Computed values

r2SCAN meta-GGA predicts that AgYSn$_2$ [P4/mmm] has an energy of formation of -0.45 eV/atom.

HSE06 hybrid DFT gives Ba2CrNbS4O2 [I4/mmm] (remark: not the ground state) a net moment of 0.30 μB/atom.

optPBE-vdW gives YGaCu$_2$Te$_4$ [P2/m] a volume of 28.1 Å³/atom.

r2SCAN+D3(BJ)+SOC gives CdHgZn$_2$Se$_4$ [P3m1] (+2.25% [11-20]/[1-100] shear strain) a calculated band gap of 0.52 eV.

r2SCAN meta-GGA predicts that MgZn$_2$SSe$_2$ [Imm2] has a calculated smallest direct gap of 2.363 eV.

SevenNet-l3i5 (machine-learned potential) gives ordered BeS$_{0.5}$Se$_{0.5}$ [I-42d] (at 4 gigapascals) a volume of 15.2 Å³/atom.

MACE-MPA-0 (machine-learned potential) predicts that Sc$_6$NiRu$_2$Ir$_3$ [C2/m] has a volume of 16.5 Å³/atom.

HSE06 hybrid DFT gives BaPt$_3$Cu$_2$ [P6/mmm] an energy of formation of -0.59 eV/atom.

PET-OMat-S (machine-learned potential) gives wolframite-type NiMoO$_4$ (remark: not the ground state) a lowest optical phonon at the zone centre (negative if imaginary) of 110.4 cm⁻¹.

r2SCAN meta-GGA gives Si$_3$C [C2/m] (biaxial ε$_∥$ = -1.5%, (001) plane) a density of states within about 0.2 eV of the Fermi level of 0.189 states/eV per atom.

When GdAsO4 (I41/amd) is measured, a = 7.138, c = 6.353 Å (zircon). DFT (PBEsol) gives GdAsO$_4$ [I4$_1$/amd] a lattice constant a of 7.137 Å, a lattice constant c of 6.338 Å, a density of 6.092 g/cm³, a mean distance to the nearest neighbour of 1.803 Å, a shortest distance from Gd to its first shell of neighbours of 2.327 Å and a longest distance from Gd to its first shell of neighbours of 2.437 Å.

DFT (PBEsol) gives KGdTe2 [R-3m] (+1.6% uniaxial strain along [0001], other dimensions held) a net moment of 1.75 μB/atom.

r2SCAN meta-GGA gives ZrIrBi [F-43m] an energy of formation of -0.79 eV/atom.

r2SCAN meta-GGA predicts that Y$_2$CuGa [P4/mmm] has a density of states within about 0.2 eV of the Fermi level of 0.596 states/eV per atom, a mean Fermi velocity of 4.211 10⁵ m/s, a Drude plasma energy (mean over directions) of 3.937 eV, a Drude plasma energy (in the basal plane) of 4.001 eV, a Drude plasma energy (along c) of 3.806 eV and a resistivity times mean free path, ρλ (mean over directions) of 15.61 10⁻¹⁶ Ω m².

DFT (PBEsol) gives Mg$_2$Zn$_2$SeTe$_3$ [Cm] (keeping the Mg$_2$Zn$_2$STe$_3$ lattice) (remark: without LO-TO splitting) a top optical phonon of 307 cm-1.

r2SCAN meta-GGA gives Rb$_2$NaRhI$_6$ [P-3m1] a volume of 42.4 Å³/atom.

rVV10 predicts that HfZrSnSe$_6$ [P312] (biaxial ε$_∥$ = -0.5%, (0001) plane) (remark: without LO-TO splitting) has a top optical phonon of 219 cm-1.

HSE06 hybrid DFT gives ZnPt$_2$In [Pmm2] (keeping the MgPt$_2$In lattice) (remark: without LO-TO splitting) a top optical phonon of 171 cm-1.

DFT-LDA gives MgZnSn2As4 [I-4] (remark: doubtful: the gap is so narrow that the bands may be crossed or inverted) a calculated band gap of 0.14 eV.

MACE-MPA-0 (machine-learned potential) predicts that LaScS$_2$ [P4/mmm] (remark: without LO-TO splitting) has a top optical phonon of 296 cm-1.

r2SCAN meta-GGA predicts that ordered Cd$_{0.5}$Mg$_{0.5}$S [Pmn2$_1$] (uniaxial strain ∥ [001]: -2.4%) has a static permittivity of 7.5.

SevenNet-0 (machine-learned potential) predicts that Ge$_7$C [Cm] (remark: doubtful: it relaxed to a cell whose proportions differ from the given one's by over 8%) has a volume of 19.8 Å³/atom.

DFT (PBEsol) gives GaAsS4 [I-4] a lowest optical phonon at the zone centre (negative if imaginary) of 79.30 cm⁻¹, a mean electronic relative permittivity of 6.440, a long-wavelength refractive index (mean over directions) of 2.538 and a birefringence (extraordinary less ordinary index) of 0.088.

r2SCAN meta-GGA gives ordered Ge$_{0.625}$Si$_{0.375}$ [Cm] a volume of 21.7 Å³/atom.

optB88-vdW gives NbPt$_3$ [P4/mmm] (remark: without LO-TO splitting) a top optical phonon of 228 cm-1.

vdW-DF-C09 predicts that Al$_2$NP [R3m] (biaxial ε$_∥$ = -3.6%, (0001) plane) has a volume of 14.5 Å³/atom.

DFT (PBEsol) gives BeHgS$_2$ [P-4m2] (remark: doubtful) a mean electronic relative permittivity of 7.743 and a long-wavelength refractive index (mean over directions) of 2.783.

In experiments on ZrSiO4 (I41/amd), the thermal conductivity is 5.02 W/(m K) (zircon, ceramic, 298 K), the thermal conductivity is 0.0401 W/(cm K) (zircon, single crystal, in the basal plane, 318.7 K, natural crystal with some impurity) and the thermal conductivity is 4.8 W/(m K) (zircon, along c, 298 K). PET-OMat-S+D3(BJ) (machine-learned potential) gives zircon (ZrSiO$_4$) a mean lattice thermal conductivity at 300 K of 19.36 W/(m K), a lattice thermal conductivity across the c axis at 300 K of 17.97 W/(m K), a lattice thermal conductivity along the c axis at 300 K of 22.16 W/(m K) and a mean lattice thermal conductivity at 300 K with a single isotope of each element of 19.75 W/(m K).

HSE06 hybrid DFT predicts that TlSbF6 [R-3m] (+1.5% shear strain between [1-100] and [11-20]) has a calculated band gap of 5.75 eV.

DFT-LDA predicts that Cr3Ga [Fm-3m] has a net moment of 0.70 μB/atom.

optPBE-vdW predicts that Sc$_2$Se$_3$ [R-3m] has a bulk modulus of 31 GPa.

WC gives RhIn$_2$ [Fm-3m] a mean Fermi velocity of 8.327 10⁵ m/s and an energy relative to the I4/mcm structure of 50.34 meV/atom.